Computed values

Formula & Symmetry & Theory & Largest spin magnetic moment in an atom-centered sphere [μ_B] \\
\hline
AlCr$_{3}$ & Pm-3n & DFT-r2SCAN & 2.94 \\
I$_{8}$Li$_{2}$Mn$_{3}$ & R-3m & r2SCAN+U+rVV10 & 4.63 \\
O$_{4}$OsRa$_{2}$ & I4/mmm & DFT-r2SCAN & 0.83 \\
CuGd$_{3}$O$_{6}$ & P-1 & DFT-r2SCAN & 6.85 \\